{"compound": "CuSe2", "space_group": "P63/mmc", "system": "(0001) surface, 9.7 Å film", "method": "HSE", "theoretical energy gap [eV]": 0.00, "expt.": "bulk CuSe2 (phase not stated): band gap = 0 eV (a metal, no gap)"}
{"compound": "hexagonal TiRh3 intermetallic", "space_group": "P63/mmc, No. 194", "system": "(10-11) face, 9.5-Å-thick slab", "method": "HSE", "theoretical energy gap [eV]": 0.00, "expt.": "bulk TiRh3 (Pm-3m): band gap = 0 eV (a metal, no gap)"}
{"compound": "MgSc3Ru2", "space_group": "P4/mmm", "method": "r2SCAN+D3(BJ)-ATM", "theoretical energy gap [eV]": 0.00}
{"compound": "rhombohedral scandium zirconium phosphide (ScZrP2)", "space_group": "R-3m, No. 166", "system": "(11-20) face, 9.2-Å-thick slab", "method": "HSE", "theoretical energy gap [eV]": 0.00}
{"compound": "trigonal platinum tin molybdenum sulfide (PtSnMoS6)", "space_group": "P312, No. 149", "system": "ultrathin sheet, number of layers: 1", "method": "r2SCAN+rVV10", "theoretical energy gap [eV]": 0.50}
{"compound": "tetragonal nickel niobium germanide (NiNbGe2)", "space_group": "P4/nmm, No. 129", "system": "(101) face, 10.1-Å-thick slab", "method": "HSE", "theoretical energy gap [eV]": 0.00}
{"compound": "monoclinic sodium yttrium scandium selenide (Na2YScSe4)", "space_group": "P2/m, No. 10", "method": "DD-r2SCANH", "theoretical energy gap [eV]": 2.78}
{"compound": "Ga4AlN2P3", "system": "(11-20)-oriented film, thickness t ≈ 7 Å (ordered-cell indices), As substitution at the outermost P sites", "method": "HSE", "theoretical energy gap [eV]": 1.97}
{"compound": "monoclinic Ag2Al intermetallic", "space_group": "C2/c, No. 15", "system": "(001) face, 6.9-Å-thick slab", "method": "HSE", "theoretical energy gap [eV]": 0.00}
{"compound": "triclinic CuTa2O6 (copper(II) tantalate)", "space_group": "P-1, No. 2", "method": "HSEsol", "remark": "not the ground state", "theoretical energy gap [eV]": 3.35, "expt.": "CuTa2O6 (phase not stated): band gap = 2.4 eV"}
{"compound": "monoclinic strontium calcium sulfide (SrCa5S6)", "space_group": "C2/m, No. 12", "system": "(010) face, 6.0-Å-thick slab", "method": "HISS", "theoretical energy gap [eV]": 2.64}
{"compound": "InGaSe3", "space_group": "Cc", "method": "HSE", "theoretical energy gap [eV]": 1.79}
{"compound": "monoclinic Y3Co2Sn3 intermetallic", "space_group": "C2/m, No. 12", "system": "(010) face, 10.8-Å-thick slab", "method": "GGA-PBEsol", "theoretical energy gap [eV]": 0.00}
{"compound": "trigonal TaMo5 intermetallic", "space_group": "P-3m1, No. 164", "system": "(10-10) face, 11.6-Å-thick slab", "method": "HSE", "theoretical energy gap [eV]": 0.00}
{"compound": "cubic SnSiO4", "space_group": "F-43m, No. 216", "method": "HSE", "remark": "doubtful: the cell isn't fully relaxed", "theoretical energy gap [eV]": 5.02}
{"compound": "tetragonal Zr4RhGa intermetallic", "space_group": "I422, No. 97", "system": "(100) face, 6.6-Å-thick slab", "method": "r2SCAN+D3(BJ)+SOC", "theoretical energy gap [eV]": 0.00}
{"compound": "TiPtPdAu", "space_group": "I-4m2", "system": "(100) surface, 5.9 Å film", "method": "mBEEF", "theoretical energy gap [eV]": 0.00}
{"compound": "hexagonal cesium lutetium telluride (CsLuTe2)", "space_group": "P63/mmc, No. 194", "system": "(11-20) face, 8.8-Å-thick slab", "method": "GGA-PBEsol", "theoretical energy gap [eV]": 1.71}
{"compound": "BaSrZnP2", "space_group": "Cmc21", "system": "(100) surface, 8.5 Å film", "method": "r²SCAN", "theoretical energy gap [eV]": 1.04}
{"compound": "monoclinic CoTeI", "space_group": "P21/m, No. 11", "method": "LDA (VWN)", "theoretical energy gap [eV]": 0.27}
{"compound": "tetragonal copper arsenide (Cu4As)", "space_group": "I4/m, No. 87", "method": "DFT-LDA", "theoretical energy gap [eV]": 0.00}
{"compound": "tetragonal Y2VAsO8", "space_group": "I-4, No. 82", "method": "GGA-PBEsol", "theoretical energy gap [eV]": 2.95}
{"compound": "monoclinic gallium aluminum nitride (Ga3AlN4)", "space_group": "Cm, No. 8", "system": "(010) face, 7.9-Å-thick slab", "method": "r²SCAN", "theoretical energy gap [eV]": 2.32, "expt.": "Al0.25Ga0.75N (alloy): optical gap = 4.2 eV (film, nanostructure, 10 K, approximate absorption edge, waveguide layer in GaN quantum dot heterostructure, photoluminescence excitation)"}
{"compound": "trigonal Ir2Cu3Al3 intermetallic", "space_group": "P3m1, No. 156", "method": "HSE", "theoretical energy gap [eV]": 0.00}
{"compound": "cubic VW intermetallic", "space_group": "Fd-3m, No. 227", "method": "HISS", "theoretical energy gap [eV]": 0.00}
{"compound": "orthorhombic FeNi5 intermetallic", "space_group": "Cmmm, No. 65", "method": "HSE", "theoretical energy gap [eV]": 0.00}
{"compound": "NiGeP3", "space_group": "Cc", "system": "(010) surface, 15.8 Å film", "method": "HSE", "theoretical energy gap [eV]": 0.00}
{"compound": "trigonal Cr2SbTe6(11-20) surface", "space_group": "P-31m, No. 162", "system": "7.0-Å-thick slab", "method": "HSE", "remark": "not the ground state", "theoretical energy gap [eV]": 0.00}
{"compound": "chalcopyrite zinc tin arsenide", "method": "PBEsol+D3", "remark": "doubtful: so small a gap may close between the k-points", "theoretical energy gap [eV]": 0.03, "expt.": "band gap = 0.73 eV (chalcopyrite, at Γ)"}
{"compound": "IrPdCuGa", "space_group": "F-43m", "system": "(110) surface, 8.4 Å film", "method": "HSE", "theoretical energy gap [eV]": 0.00}
{"compound": "tetragonal Mg5S4Se(100) surface", "space_group": "I4/mmm, No. 139", "system": "5.6-Å-thick slab", "method": "HSE", "theoretical energy gap [eV]": 0.80}
{"compound": "tetragonal Hf2ZnIn intermetallic", "space_group": "P4/mmm, No. 123", "system": "(110) face, 6.4-Å-thick slab", "method": "r2SCAN+SOC", "theoretical energy gap [eV]": 0.00}